Computed values

compound  system  method  remark  result
oxygen vacancy near the a-HfO2/a-Al2O3 interface  0.5 Å into the amorphous HfO2 from interface 2, at a site bonded to 1 Al + 3 Hf  HISS  one site in one model; a metastable level in HSE06; not converged with the cell's size; a lower structure may be missing; the same calculation in HSE06 missed its lab check  transition level above valence band of amorphous HfO2 (+2/+1) 4.96 eV
oxygen vacancy near the a-HfO2/a-SiO2 interface  2.7 Å into the amorphous HfO2 from interface 1, at a site bonded to 3 Hf  HSE06  one site in one model; includes a wider rearrangement of the stack; not converged with the cell's size; a lower structure may be missing; this method missed its lab check  transition level above valence band of amorphous HfO2 (+2/+1) 4.07 eV; transition level below conduction band of amorphous HfO2 (+2/+1) 1.48 eV; transition level above valence band of amorphous SiO2 (+2/+1) 4.86 eV; transition level below conduction band of amorphous SiO2 (+2/+1) 2.61 eV